compound, symmetry, case, theory, remark, result
the reaction (EtCp)* + O* → cyclo[C(CHCH3)CHCHCHCH]* + OH* on Rh(111), -, -, rev-vdW-DF2, "this method missed its lab check; the barrier may be too low, as DFT didn't follow the whole path", activation barrier with respect to the separately adsorbed reactants 1.08 eV
"amorphous SiO2 with 4.1 OH per nm², carrying the product of O-H* + Mo(cht)(CO)3 → O-Mo(CO)3(cht·H)*", -, "H2 adsorbed, 1.45 nm² cell, gas at 10 Pa", transition-state theory on ωB97M-V//r²SCAN+rVV10, not checked against measurements; one patch of a glass that a learned potential made; the slab has a lower form, "lg θ_eq for molecular adsorption at 250 °C, with no reactions considered -7.3"
Ru monomer on Mo(110), -, not reacted with the substrate, r²SCAN+rVV10, this method missed its lab check, "−E_ads, relative to the free atom (positive for stable adsorption) 6.21 eV"
bulk InAs (F-43m) in which 3.7% of the arsenic sites are occupied by germanium (impurity density 6.6×10²⁰ cm⁻³), -, "ordered doping with neutral centers, lattice parameters constrained to undoped r2SCAN+rVV10 values, excluding spin-orbit coupling", TASK on r²SCAN geometries, not checked against measurements, dopant-induced energy shift of the lowest-lying state split from the valence-band edge -0.456 eV; spectral weight carried by the lowest component of the split valence band maximum 11 %; change in energy with doping of the next-to-lowest level arising from valence band edge splitting 0.159 eV; spectral weight carried by the second-lowest component of the split valence band maximum 88 %
a free-standing (100) film of 6 cation layers cut from non-polar orthorhombic (Pbcn) ZrO2, -, "indexed on a 5.0 × 5.6 × 5.2 Å cell, at +3% biaxial strain, bare", r²SCAN+rVV10, not checked against measurements; the Pbcn crystal isn't quite a minimum, "surface stress σ_s parallel to the 5.34 Å side of the cell (+ tensile, − compressive) -4.05 N/m; surface stress component perpendicular to the 5.34 Å axis (positive in tension) -1.07 N/m; abs. shear surface stress (along the 5.34 Å cell axis) 0.00 N/m"
hydroxylated monoclinic HfO₂(1̄11) surface with 2.3 terminal and 2.3 bridging OH groups per nm², -, "reaction OH* + aniline → NHPh* + H2O, A = 1.31 nm² per cell", optB88-vdW//r²SCAN+rVV10, not checked against measurements, "energy change of reaction from isolated reactants to adsorbed products -0.90 eV; reaction energy to the fully separated products, referenced to the separated reactants 0.17 eV; energy of desorption of the volatile product 1.07 eV"
isolated neutral As–Zr atom pair, -, "most stable electronic state found, E = 0 for the dissociated atoms", scalar-relativistic PBE0, not checked against measurements, V(r = 2.2 Å) -3.255 eV
amorphous InGaZnO4 (cooled at 270 K/ps), -, "In atom (bonded to 6 O; to 5 O without the defect; 2.73 Å from the defect) at interstitial H (charge -1; as a hydroxyl; nearest metals In at 2.7 Å, In at 2.8 Å, Ga at 3.2 Å, In at 3.5 Å and Zn at 3.5 Å)", r²SCAN, "such values missed their lab check, which had only other elements; a learned potential made the glass; it may ionize in a larger cell; metals trap two of the electrons, and in HSE06 such forms are almost never as stable as charge +1", ¹¹⁵In quadrupolar coupling constant C_Q 228 MHz; asymmetry parameter η of the electric field gradient tensor 0.80
amorphous In-Ga-Zn oxide (In:Ga:Zn = 1:1:2), -, "O atom (neighbours Ga at 1.82 Å (which has 3 O), Zn at 1.87 Å (4 O), Zn at 1.95 Å (4 O); 3.23 Å from the defect) at an O vacancy holding one H (charge 0; as H on metal; the missing O was bonded to 1 Ga and 3 Zn; nearest metals Zn at 1.8 Å, Ga at 1.8 Å, Zn at 2.9 Å, Zn at 3.4 Å and Zn at 3.4 Å)", HSE06 on r²SCAN geometries, a learned potential made the glass; this form is never the stable one in HSE06, integrated s spin density within the atom's PAW sphere 0.006 electrons; p component of the local spin magnetization in the PAW sphere 0.085 electrons
TaN, "P6̄m2, hexagonal", "free-standing (101̄0) nanofilm (thickness 1.78 nm), asymmetric slab of 14 atomic layers, Ta-terminated top surface, T = 300 K, transport along [12̄10]", PBEsol on rescaled r²SCAN geometries, not checked against measurements, ballistic conductance per unit width 9.98 G₀/nm; ballistic Landauer conductance per cross-sectional area G/A 0.437 ×10¹⁵ S/m²; per-area ballistic conductance ratio (G/A)/(G/A)_bulk 9.40; (σ/τ)/(σ/τ)_bulk at equal constant τ 9.33
gaseous Ta(NEt)I3⁺, -, "doublet, cation of: (ethylimido)triiodotantalum", ωB97X-D3(BJ), -, largest I–Ta–N bond angle 108 degrees
gas-phase dissociative ionization e⁻ + ZnMe2 → ZnMe⁺ + CH3 + 2 e⁻, -, -, CCSD(T)//ωB97X-D3(BJ), not checked against measurements, thermodynamic energy threshold E_thr at 0 K 10.47 eV